[DFT (PBEsol)] trigonal Cs2SnSiO4 (P-3m1, trigonal): cell volume per atom = 16.3 Å³/atom